DFT results

Crystal	Symmetry	System	Method	Result	expt.
nickel disilicide (NiSi₂)	No. 225	uniaxial [001] strain of -2.4%	DFT (LDA)	mass density 4.971 g/cm³; average nearest-neighbor distance 2.319 Å; minimum first-shell distance around Ni 2.319 Å; longest Ni bond length in the first coordination shell 2.319 Å; avg. transverse strain εT 0.990 %	unstrained NiSi2 (C1 (CaF2 type), Fm-3m): density 4.84 g/cm³
SrPd₂As₂	No. 129	-	DFT-PBEsol	mass density 7.688 g/cm³; average nearest-neighbor distance 2.675 Å; lattice parameter along the a axis 4.401 Å; lattice parameter c 10.04 Å; average first-shell bond length around the Pd site 2.535 Å	-
Sb₂O₂BrI	No. 99	-	PBE+D3(BJ)	mass density 6.261 g/cm³; average nearest-neighbor distance 2.580 Å; lattice parameter along the a axis 3.846 Å; lattice parameter c 8.648 Å; mean Sb-site bond distance (CN = 4) 2.272 Å	-
LuAlO3	R3c	-	DFT-PBEsol	mass density 8.344 g/cm³; average nearest-neighbor distance 1.930 Å; lattice parameter along the a axis 5.188 Å; lattice parameter c 12.80 Å; mean Lu-site bond distance (CN = 6) 2.249 Å	LuAlO3 (perovskite, Pnma): density 8.34 g/cm³ (single crystal)
ZrGe₃O₈	No. 65	-	DFT-PBEsol	mass density 5.884 g/cm³; average nearest-neighbor distance 1.917 Å; lattice parameter along the a axis 6.346 Å; b-axis lattice constant 6.491 Å; lattice parameter c 5.990 Å; mean Zr-site bond distance (CN = 6) 2.060 Å	-
CePbIn₂O₆	No. 155	-	DFT-PBE	mass density 7.743 g/cm³; average nearest-neighbor distance 2.182 Å; lattice parameter along the a axis 5.926 Å; lattice parameter c 14.24 Å; mean In-site bond distance (CN = 6) 2.191 Å	-
KLaCr₂O₆	No. 123	-	DFT-PBE	mass density 5.504 g/cm³; average nearest-neighbor distance 2.060 Å; lattice parameter along the a axis 3.885 Å; lattice parameter c 7.557 Å; mean Cr-site bond distance (CN = 6) 1.932 Å	-
LaLuAl₂O₆	No. 44	-	DFT-PBE	mass density 7.210 g/cm³; average nearest-neighbor distance 1.989 Å; lattice parameter along the a axis 5.334 Å; b-axis lattice constant 7.527 Å; lattice parameter c 5.321 Å; mean Lu-site bond distance (CN = 5) 2.275 Å	-